Within r2SCAN meta-GGA, HfIr2 (Fd-3m, cubic) is found to have a formation enthalpy of -0.72 eV atom⁻¹.

Within SevenNet-0 (machine-learned potential), WRe2 (Fmmm) is found to have a formation enthalpy of 0.02 eV atom⁻¹.

Within DFT (PBE), LiAg2Ge (Fm-3m) is found to have a formation enthalpy of -0.17 eV atom⁻¹.

LaPtSn (F-43m, cubic) was studied in DFT (PBEsol), where its formation enthalpy equals -0.92 eV atom⁻¹.

TiFePdSi2 (I-4m2, tetragonal) was studied in DFT (PBEsol) (remark: doubtful: it includes the strain energy of another functional's geometry), where its formation enthalpy equals -0.52 eV atom⁻¹.

RuCoNiGe6 (C2/c, monoclinic) was studied in DFT (PBEsol), where its formation enthalpy equals -0.18 eV atom⁻¹.

TaTiIr2 (P4/mmm) was studied in DFT (PBE) (remark: doubtful: it includes the strain energy of another functional's geometry), where its formation enthalpy equals -0.72 eV atom⁻¹.

Within DFT-LDA, ScIn2AlO6 (R3) (remark: doubtful: it includes the strain energy of another functional's geometry) is found to have a formation enthalpy of -2.77 eV atom⁻¹.

Within rev-vdW-DF2, MoSn2Se6 (R-3) is found to have a formation enthalpy of -0.34 eV atom⁻¹.

Within DFT (PBEsol), AlAsO4 (I-4, tetragonal) is found to have a formation enthalpy of -2.03 eV atom⁻¹. Measurements on AlAsO4 (P3121) find a formation enthalpy of -1431.1 kJ/mol (298.15 K).

Within DFT-LDA, SrZn2As2 (P-3m1, trigonal) is found to have a formation enthalpy of -0.67 eV atom⁻¹.

Within SCAN, In3ScO6 (R32) (remark: doubtful: it includes the strain energy of another functional's geometry) is found to have a formation enthalpy of -2.35 eV atom⁻¹.

MoHfCN (I-4m2, tetragonal) was studied in DFT (PBEsol), where its formation enthalpy equals -0.84 eV atom⁻¹.

Sn3Ge4Se4Te3 (R3m, rhombohedral) was studied in rev-vdW-DF2 (remark: doubtful: it includes the strain energy of another functional's geometry), where its formation enthalpy equals -0.26 eV atom⁻¹.

Within r2SCAN meta-GGA, Na2CsScF6 (I4/m) is found to have a formation enthalpy of -3.34 eV atom⁻¹.

Within DFT (PBE), NbSnS4 (P2/m, monoclinic) (remark: doubtful: it includes the strain energy of another functional's geometry) is found to have a formation enthalpy of -0.63 eV atom⁻¹.

GaAl3As3Sb (Ima2, orthorhombic) was studied in SevenNet-0 (machine-learned potential), where its formation enthalpy equals -0.38 eV atom⁻¹.

Within r2SCAN meta-GGA, PbZnSSe (P3m1, trigonal) is found to have a formation enthalpy of -0.63 eV atom⁻¹.

Within DFT (PBE), In4SbAlAs5P (Cm, monoclinic) is found to have a formation enthalpy of -0.15 eV atom⁻¹.

Pb2HfSnO6 (P4mm) was studied in DFT (PBE), where its formation enthalpy equals -1.93 eV atom⁻¹.

LaCoCu (Pnma, orthorhombic) was studied in DFT (PBE), where its formation enthalpy equals -0.03 eV atom⁻¹.

TiSiO4 (Cmmm) was studied in rSCAN (remark: doubtful: it includes the strain energy of another functional's geometry), where its formation enthalpy equals -3.00 eV atom⁻¹.

Within revPBE, ZrSiC2 (P63mc, hexagonal) (remark: doubtful: it includes the strain energy of another functional's geometry) is found to have a formation enthalpy of -0.02 eV atom⁻¹.

WReS2Se2 (Pm) was studied in DFT (PBE) (remark: doubtful: it includes the strain energy of another functional's geometry), where its formation enthalpy equals -0.46 eV atom⁻¹.